First-principles data

compound & symmetry & case & method & out-of-plane strain normal to (001) [%] \\
\hline
tetragonal BaCuGa$_3$ & I4mm & (001)-plane biaxial strain: +1.6% & r²SCAN & -1.643 \\